Calculated properties

[HSE06] CdGa2SnO6(001) slab (C2/c, #15), d_slab = 11.1 Å: ⟨dNN⟩ = 1.868 Å, vertical distance between the film's topmost and bottommost nuclei = 10.33 Å, shortest interatomic distance = 1.714 Å
[r²SCAN] Ta8Co(110) slab (I4/mmm, #139), d_slab = 6.8 Å: ⟨dNN⟩ = 2.723 Å, vertical distance between the film's topmost and bottommost nuclei = 4.476 Å, shortest interatomic distance = 2.616 Å
[GGA-PBEsol] ordered Hf0.2Zr0.4Ti0.4N(110) slab (I4mm, #107), d_slab = 8.9 Å: ⟨dNN⟩ = 2.101 Å, vertical distance between the film's topmost and bottommost nuclei = 6.822 Å, shortest interatomic distance = 1.973 Å
[r²SCAN] AgCu4(110) slab (I4/mmm, #139), d_slab = 5.6 Å: ⟨dNN⟩ = 2.478 Å, vertical distance between the film's topmost and bottommost nuclei = 4.123 Å, shortest interatomic distance = 2.408 Å